First-principles data

## Ba4AsSe2Br (P2/m, #10), in the Ba4AsSe2Cl lattice
PET-MAD-S 1.6+D3(BJ) (machine-learned potential) results
lowest zone-center optical phonon frequency (negative if imaginary): 46.17 cm^-1

## ScInN2 (P3m1, #156), uniaxial [1-100] strain of -1.5%
DFT (PBEsol) results
strain energy per atom: 1.451 meV atom⁻¹
tension-positive uniaxial stress: -2.004 GPa

## IO2F (Cc, #9), (010) plane strained biaxially by +3%
GW (G0W0 from r²SCAN) results
theoretical band gap Eg: 4.00 eV

## Ti6InGaN2 (Fm-3m, #225)
LAK results
remark: doubtful: the cell and its end members may not have kept one structure
ΔH_mix relative to Ti3InN (Pm-3m) and Ti3GaN (Pm-3m): 9.705 meV atom⁻¹

## TiAl3-type Pd3In (I4/mmm, #139), under an applied pressure of 2.5 GPa
SCAN results
volume per atom: 15.6 A^3/atom

## MgTe (R3m), -0.5% biaxial strain in the (0001) plane
mBEEF results
strain energy per atom: 0.390 meV atom⁻¹
direction-averaged in-plane stress σip (positive for tension): -0.364 GPa

## BeHgSi2P4 (I-4)
DFT (PBEsol) results
remark: without LO-TO splitting
highest Γ-point phonon frequency: 532 cm^-1

## Nb3Co (Fm-3m)
hybrid DFT (HSE06) results
remark: without LO-TO splitting
highest Γ-point phonon frequency: 251 cm^-1

## TaAgZn2 (P4mm, #99), in the TaCuZn2 lattice
HSE12 results
electronic DOS in a window of about ±0.2 eV centered on the Fermi energy: 0.227 states/eV per atom
Fermi velocity averaged over the Fermi surface: 9.563 10⁵ m/s

## VMoN (P4/nmm, #129), in the NbMoN lattice
hybrid DFT (HSE06) results
remark: without LO-TO splitting
highest Γ-point phonon frequency: 583 cm^-1

## YPd2Al (P63/mmc, #194)
hybrid DFT (HSE06) results
lowest zone-center optical phonon frequency (negative if imaginary): 73.39 cm^-1

## CaAuAs (Amm2, #38)
hybrid DFT (HSE06) results
volume per atom: 22.9 A^3/atom

## In2Ga2Sb3As (P3m1), +1.5% biaxial strain in the (0001) plane
r²SCAN+rVV10 results
electronic DOS in a window of about ±0.2 eV centered on the Fermi energy: 0.064 states/eV per atom

## In3AlN3As (Cm, #8)
DFT (PBEsol) results
volume per atom: 16.5 A^3/atom

## MgSc2SnN4 (I-42m)
r²SCAN+D3(BJ) results
static dielectric constant κ: 10.4

## Mg6AgSn (P4/mmm, #123)
DFT (PBEsol) results
remark: without LO-TO splitting
highest Γ-point phonon frequency: 267 cm^-1

## SrMg2Au (Cmcm, #63)
DFT (PBEsol) results
Debye temperature from elastic constants: 226.5 K

## InGa3PSb3 (R3m, #160)
DFT (PBEsol) results
electronic DOS in a window of about ±0.4 eV centered on the Fermi energy: 0.070 states/eV per atom
shear modulus (VRH average): 29.88 GPa
VRH Young's modulus: 75.78 GPa
elastic tensor component C11: 97.53 GPa
elastic tensor component C12: 33.35 GPa
elastic tensor component C13: 30.67 GPa

## SrCa5S6 (C2/m, #12)
PET-OMat-S (machine-learned potential) results
lowest zone-center optical phonon frequency (negative if imaginary): 119.5 cm^-1
Tr(κL)/3 at room temperature: 7.791 W/mK
κl,avg (300 K, no isotope scattering): 7.973 W/mK

## NaMgCuF6 (P312, #149)
vdW-DF-C09 results
remark: without LO-TO splitting
highest Γ-point phonon frequency: 469 cm^-1

## Li3LaSb2 (P-3m1, #164), in the Li3LaBi2 lattice
optB88-vdW results
lowest zone-center optical phonon frequency (negative if imaginary): 81.89 cm^-1

## wolframite-type ScTaO4 (P2/c), +2% uniaxial strain along [100]
DFT (PBEsol) results
remark: without LO-TO splitting
highest Γ-point phonon frequency: 808 cm^-1

## chalcopyrite ZnSiP2
WC results
volume per atom: 18.9 A^3/atom

## CsInTe2 (I-4m2, #119)
TPSSh results
theoretical band gap Eg: 1.33 eV
experiment: CsInTe2 (I4/mcm): band gap = 2.16 eV

## CuNCO (P21/m, #11)
PBEsol+D3(BJ) results
remark: doubtful
harmonic mean of the directional hole effective masses: 1.590 m₀

## Re3N (P-6m2, #187)
DFT (PBEsol) results
formation energy: -0.14 eV/atom

## SrCu2SiTe4 (I222, #23)
DFT (r2SCAN) results
lowest zone-center optical phonon frequency (negative if imaginary): -46.79 cm^-1

## TaIr3 (P63/mmc)
DFT (PBEsol) results
formation energy: -0.68 eV/atom

## Hf3SSe2Te3 (P3m1, #156), -4.5% biaxial strain in (0001), no Poisson relaxation
rVV10 results
remark: without LO-TO splitting
highest Γ-point phonon frequency: 301 cm^-1

## Ga3AlPAs3 (P3m1, #156), +2% biaxial strain in (0001), no Poisson relaxation
PBE0 results
theoretical band gap Eg: 2.05 eV

## Hf2Ta3VC6 (P-3m1)
DFT (r2SCAN) results
density: 12.66 g/cm3
mean distance to the closest neighbouring atom: 2.221 angstrom
lattice constant a: 3.171 angstrom
c-axis lattice parameter: 15.40 angstrom
⟨dNN⟩ (V site, 6-fold coordination): 2.166 angstrom

## NaAlP2Se3S3 (P1)
PET-OMat-S+D3(BJ) (machine-learned potential) results
lowest zone-center optical phonon frequency (negative if imaginary): 63.72 cm^-1